First-principles data

Ba3P2O2Te6 (space group P-3m1) by MACE-MPA-0 (machine-learned potential) -> minimum optical phonon frequency ω_min at the Γ point (imaginary modes negative) -27.58 1/cm
ZrGa12 (space group Fm-3m) by SevenNet-0 (machine-learned potential) -> minimum optical phonon frequency ω_min at the Γ point (imaginary modes negative) -110.2 1/cm